DFT results

## Hf2WPtSi4 (space group Pm)
PET-OMat-S (machine-learned potential) results
remark: without LO-TO splitting
highest phonon wavenumber at q = 0 (without LO–TO splitting): 406 cm^-1

## monoclinic Cd2Si2P3I3 (space group #8)
DFT (LDA) results
electronic density of states near the Fermi level (within about 0.2 eV): 0.240 states/eV per atom

## hexagonal NbVN2 (space group #187)
vdW-DF-cx results
electronic density of states near the Fermi level (within about 0.4 eV): 0.325 states/eV per atom

## rhombohedral PbBi2SnO6 (space group #146), +2% biaxial strain in the (10-10) plane
DFT (LDA) results
cell volume per atom: 15.3 Å³ per atom